Computed values

hybrid DFT (HSE06) run on zinc-blende GaAs, As vacancy complexed with a Ga vacancy, lowest-energy configuration for each charge state finished: (0/-2) charge transition level above the VBM at -1.5% hydrostatic volume change = 0.687 eV, (0/-2) charge transition level above the VBM at +1.5% hydrostatic volume change = 0.860 eV, thermodynamic transition level 0/-2 above the valence band edge for -2% biaxial strain on (001), in the most stable defect orientation = 0.489 eV, thermodynamic transition level 0/-2 above the valence band edge for +2% biaxial strain on (001), in the most stable defect orientation = 0.734 eV, CTL (0/-2) from the valence band edge at -1% strain, [110] uniaxial loading, most favourable orientation = 0.647 eV, CTL (0/-2) from the valence band edge at +1% strain, [110] uniaxial loading, most favourable orientation = 0.770 eV
r2SCAN-D4//ωB97X-D3(BJ) run on gaseous Mo(NH3), name: amminemolybdenum (remark: not checked against measurements; a ground state's spin is unsure) finished: vertical ionization energy = 5.78 eV, adiabatic ionization potential = 5.53 eV, vertical EA = 0.22 eV
HSE06 on r2SCAN+rVV10 geometries run on rutile TiO2 with 1 Sc for Ti and 1 F for O in 16 formula units, lowest arrangement found, stress-free, space group Cm (remark: not checked against measurements) finished: calculated Eg = 3.47 eV
r2SCAN + transition-state theory run on V_O in a-InGaZnO4 (cooling rate 270 K/ps), simulation cell of 168 atoms, sample ID 3 (remark: a learned potential made the glass; not checked against measurements; corrected for the glass's own relaxation) finished: base-10 logarithm of the defect diffusivity in cm²/s at 100 °C in the +2 charge state = -20.4, base-10 logarithm of the defect diffusivity in cm²/s at 200 °C in the +2 charge state = -16.5, base-10 logarithm of the defect diffusivity in cm²/s at 300 °C in the +2 charge state = -13.9, base-10 logarithm of the defect diffusivity in cm²/s at 400 °C in the +2 charge state = -12.2
scalar-relativistic Hartree-Fock run on bromine–mercury neutral-atom pair in isolation, lowest-energy state found, with respect to the isolated atoms (remark: not checked against measurements) finished: interaction energy at a separation of 0.8 Å = 626.0 eV, interaction energy at a separation of 0.9 Å = 386.2 eV, interaction energy at a separation of 1 Å = 240.6 eV, interaction energy at a separation of 1.1 Å = 152.4 eV, interaction energy at a separation of 1.2 Å = 98.26 eV, interaction energy at a separation of 1.3 Å = 64.19 eV
DLPNO-CCSD(T)/CBS//B3LYP-D4 plus ωB97M-V/SMD solvation with no outer waters and a literature proton hydration energy run on aqueous-phase deprotonation reaction C3H5N2⁺ → C3H4N2 + H⁺, ligand, in any protonation state: imidazole (remark: the same calculation in ωB97M-V/SMD missed its lab check; the method's mean absolute error on like measurements is 3.2 log units) finished: acid dissociation exponent at 25 °C = 5.6
RPBE + Boltzmann transport with electron-phonon scattering run on AuCu3-type YTl3 (remark: the same calculation in r2SCAN missed its lab check) finished: phonon contribution to the electrical resistivity at 295 K = 21.4 μΩ cm, EMFP at 295 K (ρλ product / phonon-limited resistivity) = 5.62 nm
PBEsol at r2SCAN's lattice run on hexagonal GaN, Si substituting for N, charge 0, Cs but nearly C3v symmetry, local vibrational mode: the 3rd highest of 3, in a phonon gap (remark: its lab check passed, but had no case like this) finished: harmonic frequency = 394 cm^-1
one-shot HSE06 on r2SCAN+rVV10 orbitals and geometries run on a free-standing (100) film of 6 cation layers cut from polar orthorhombic (Pca21) Hf0.5Zr0.5O2, polar axis c, Hf and Zr in alternate planes, 1×2 cell, bare, doped with 2 N for O and 1 O vacancy per 51 Å² cell, dopants in the second cation layer at the face with the lower vacuum level before doping (remark: the same calculation in r2SCAN+rVV10 missed its lab check; the doped film is only metastable with the dopants in the middle) finished: seg. energy w.r.t. film centre (negative = favourable) = -0.241 eV per N
r2SCAN molecular dynamics run on bare rutile SnO2(110), recoil ejection of O from the surface, 6.169 eV primary knock-on atom O in the topmost position, 2 O–Sn bonds to the slab, directed along the normal toward vacuum, 1.29 nm² cell, 0 K, one simulation finished: restoring force on O at 6.53 fs = 4.99 eV/Å, restoring force on O at 14.99 fs = 2.75 eV/Å, restoring force on O at 26.75 fs = 1.69 eV/Å, restoring force on O at 40.36 fs = 0.77 eV/Å, restoring force on O at 61.36 fs = 0.19 eV/Å
transition-state theory on optB88-vdW//r2SCAN+rVV10 run on amorphous Si3N4, surface groups: 4.3 NH2/nm² + 4.3 NH/nm², reaction Co(CO)3(NO) → Co(CO)2(NO)* + CO, cell footprint 1.16 nm², gas pressure set to 10 Pa (remark: r2SCAN+rVV10 missed its lab check on sticking probabilities; its edge-sharing tetrahedra may be unusually reactive; one patch of a glass that a learned potential made; the slab has a lower form) finished: decadic logarithm of the reverse reaction rate constant, k in s⁻¹, at 250 °C = 7.2, log10 of the reaction probability per impingement at T = 250 °C = -8.6
optB88-vdW//rev-vdW-DF2 run on HfSi(210) surface reaction CH2N* → HCN* + H* (Si-terminated slab, cell edges b < c < a) (remark: the same calculation in rev-vdW-DF2 missed its lab check) finished: intrinsic activation energy of the surface step, from the adsorbed reactant = 1.21 eV
r2SCAN + transition-state theory with r2SCAN vibrations run on Ta2Si [I4/mcm, #140], at stoichiometry (remark: this method missed its lab check on diffusion in compounds; a lower path may exist) finished: Ea(Df.u., ∥ c, 300 °C) for net transport of whole formula units, non-tracer = 5.83 eV, log10 of the mass-transport (not tracer) diffusion coefficient of whole formula units in cm²/s at 100 °C along the c axis = -79.6, log10 of the mass-transport (not tracer) diffusion coefficient of whole formula units in cm²/s at 300 °C along the c axis = -52.1, log10 of the mass-transport (not tracer) diffusion coefficient of whole formula units in cm²/s at 400 °C along the c axis = -44.5, D0 for net transport of whole formula units (not tracer), ∥ c = 0.1 cm²/s, c-axis activation volume for net diffusive transport of whole formula units (not tracer diffusion) = 1.09 atomic volumes
hybrid DFT (HSE06) run on m-HfO2, C substituting for O complexed with a F interstitial, charge 0, spin 1/2, on the O site with 3 Hf at a mean 2.08 Å, about C1 symmetry, nucleus: Hf with 7 O at 2.04 to 2.22 Å, 3.29 Å from the atom with the most spin (remark: a lower, rearranged state exists; the isotropic part lacks core polarization) finished: A_iso(¹⁷⁷Hf) = 31.9 MHz, ¹⁷⁷Hf dipolar HFC A_dip (A∥ = A_iso + 2A_dip) = 1.89 MHz
TASK run on O vacancy near the monoclinic-ZrO2(001)/amorphous-SiO2 interface, d = 1.5 Å from interface 1 into the monoclinic ZrO2 layer, site with 3 Zr nearest neighbours (remark: one site in one model; one charge is only metastable; the same calculation in HSE06 missed its lab check) finished: Et − EV (-1/-2, m-ZrO2) = 5.23 eV
RPBE run on Cl at the coincidence boundary between Rh (111) and TiN (001), areal solute density 1/1.00 nm⁻², commensurate 16:11 surface cells, θ = 4.3°, ε(TiN) = 2.4%, -0.8% (remark: not checked against measurements; an idealized interface, with no sites tried inside the TiN) finished: E_seg at the most favorable segregation site, relative to a substitutional site in bulk Rh (negative if bound) = -1.63 eV